Calculated properties

Calculations on ZrSi₇C₈ (Pm, monoclinic) with GGA-PBE yield an effective mass of electrons of 0.46 m₀.

With GGA-PBEsol, we obtain for defect chalcopyrite ZnGa2Se4 (I-4) (+0.75% shear strain between [110] and [001]) an effective mass of electrons of 0.13 m₀.

Calculations on ZnCd₃Te₂Se₂ (Pm, monoclinic) with PBE+D4 yield an effective mass of electrons of 0.06 m₀.

Calculations on Sn₃TiS₄Se₄ (Cm, monoclinic) with SCAN yield an effective mass of electrons of 0.49 m₀.

With GGA-PBEsol, we obtain for Ti₂ZrBa₃O₉ (P4/mmm, tetragonal) an effective mass of electrons of 0.63 m₀.

With optB88-vdW, we obtain for MgGeNP (P3m1) (+2% uniaxial strain along [11-20]) an effective mass of electrons of 0.31 m₀.

With rSCAN, we obtain for Zn₂MgO₃ (P3m1, trigonal) an effective mass of electrons of 0.25 m₀.

With PBE+U, we obtain for PZT 50/50 (Amm2, orthorhombic) (-2.25% (001) biaxial strain) an effective mass of electrons of 0.34 m₀.

With DFT-LDA, we obtain for TeMoO₆ (P4/mbm, tetragonal) (remark: doubtful) an effective mass of electrons of 0.18 m₀.

With GLLB-SC, we obtain for VTa₃O₁₀ (Pm, monoclinic) (+3.6% (001) biaxial strain) (remark: doubtful) an effective mass of electrons of 4.08 m₀.

With GLLB-SC, we obtain for Y2O3 (R-3c) (+0.75% biaxial strain in the (0001) plane) an effective mass of electrons of 0.50 m₀.

With GGA-PBEsol, we obtain for ZnCd₄Mg₂Se₇ (R3m, rhombohedral) (uniaxial strain ∥ [0001]: +1%) an effective mass of electrons of 0.09 m₀.

Calculations on NbTaLi₁₆P₈O (R3, rhombohedral) ((0001) biaxial strain, ε_∥ = +1.5%, ε_⊥ = 0) with GGA-PBEsol yield an effective mass of electrons of 0.67 m₀.

With DFT-LDA, we obtain for rubidium fluorosulfite (P2₁/m, monoclinic) (remark: doubtful: the result may have an error that comes from the set-up or the analysis) an effective mass of electrons of 1.66 m₀.

Calculations on Hf2Zr3O10 (R-3m) (+3% biaxial strain in the (0001) plane) with GGA-PBEsol yield an effective mass of electrons of 0.87 m₀.

With GLLB-SC, we obtain for TiSn3S6Se2 (Cm) an effective mass of electrons of 0.46 m₀.